## monoclinic Hf₂SSe₃ in C2/m, No. 12
PBE+D3(BJ) results
remark: doubtful
electron effective mass m*: 0.42 m₀

## monoclinic Rb₂Mg₈YLuSb₈ in C2/m, No. 12
rSCAN results
electron effective mass m*: 0.28 m₀

## tetragonal Mg₃H₂Cl₄ in I4/mmm, No. 139
GGA-PBEsol results
electron effective mass m*: 0.65 m₀

## trigonal Sc₂Ge₂Se₂S₃ in P3m1, No. 156
rVV10 results
electron effective mass m*: 0.31 m₀

## TiSiC2 in P63mc
GGA-PBE results
electron effective mass m*: 0.71 m₀

## rhombohedral InGa₄P₅ in R3m, No. 160
DFT-LDA results
electron effective mass m*: 0.19 m₀

## monoclinic Mg₂SiGeO₆ in Cm, No. 8
PBE+D3(BJ) results
electron effective mass m*: 0.42 m₀

## 2H-MoTe2 in P63/mmc
LDA (VWN) results
electron effective mass m*: 0.48 m₀